{"formula": "thallium manganese hafnium selenide (Tl3MnHf2Se6)", "sg": "C2/m, monoclinic", "xc": "r²SCAN+rVV10", "Tl-6s N(E_F) per eV per Tl atom": 0.027, "Tl-6p N(E_F) per eV per Tl atom": 0.67, "Mn-3d N(E_F) per eV per Mn atom": 0.14, "Hf-5d N(E_F) per eV per Hf atom": 0.38, "Se-4p N(E_F) per eV per Se atom": 0.058}
{"formula": "Ba2MgZn4Sn3 intermetallic", "sg": "P-4m2, tetragonal", "xc": "r²SCAN", "unscreened intraband plasma energy [eV]": 3.43, "minimum Drude plasma frequency over polarization directions [eV]": 2.05, "lowest-energy plasmon [eV]": 11.30, "solar absorptivity of the opaque material [%]": 45, "daylight transmission at 10 nm thickness [%]": 19, "spectral width of the indefinite-permittivity range [eV]": 0.00}
{"formula": "ZrRhAg2", "sg": "I4/mmm", "xc": "r²SCAN", "average Bader charge of Zr [e]": 1.67, "average Bader charge of Rh [e]": -0.98, "average Bader charge of Ag [e]": -0.35}
{"formula": "potassium zinc plutonium telluride (KZnPuTe3)", "sg": "Cmcm, orthorhombic", "xc": "r²SCAN+rVV10", "hole effective density of states (Nv) at room temperature [per cm³]": 6.9e+18, "E(VB) − E(VB−1) in the spin channel of the valence-band maximum [eV]": 0.16, "E_VBM − E_VBM(opposite spin) [eV]": 0.67}
{"formula": "Sr4Au9Al13 intermetallic", "sg": "P-6m2, hexagonal", "xc": "r²SCAN", "spectral width of the indefinite-permittivity range [eV]": 0.00, "average interband ε₂ between 800 and 2500 nm": 51}
{"formula": "CsBeP", "sg": "C2/m", "xc": "r²SCAN+rVV10", "formation enthalpy [eV atom⁻¹]": -0.6}
{"formula": "MgHf2Pd9 intermetallic", "sg": "P4/mmm, tetragonal", "xc": "r²SCAN", "per-atom electron population of the occupied Hf(5d) states": 2.7, "normalized first moment of the occupied Hf 5d projected density of states about E_F [eV]": -3.15, "per-atom electron population of the occupied Pd(4d) states": 9.3, "normalized first moment of the occupied Pd 4d projected density of states about E_F [eV]": -2.86}
{"formula": "sodium thallium nickel chloride (NaTlNiCl6)", "sg": "P-31c, trigonal", "xc": "HSE06", "computed energy band gap [eV]": 3.5}
{"formula": "holmium nickel arsenide (HoNi4As2)", "sg": "P42/mnm, tetragonal", "xc": "r²SCAN", "density of states at the Fermi energy [per eV per atom]": 0.70}
{"formula": "C6H17GeN3S3", "sg": "P-1, triclinic", "xc": "r²SCAN+rVV10 shifted to the HSE06 gap", "refractive index at 589 nm in a direction 27° from the b axis": 1.86, "index of refraction at 39° to the a-axis for a wavelength of 589 nm": 1.90, "refractive index at 16° from [001] at a wavelength of 589 nm": 1.95}
{"formula": "La2ZrTiIr2", "sg": "Ibam", "case": "193Ir Mössbauer spectrum", "xc": "r²SCAN", "Ir Mössbauer isomer shift with respect to iridium metal [mm/s]": 2.65}
{"formula": "LaScCo10 intermetallic", "sg": "Pmmm, orthorhombic", "xc": "r²SCAN", "Bader volume averaged over La sites [Å^3]": 19.9, "Bader volume averaged over Sc sites [Å^3]": 10.7, "Bader volume averaged over Co sites [Å^3]": 13.6}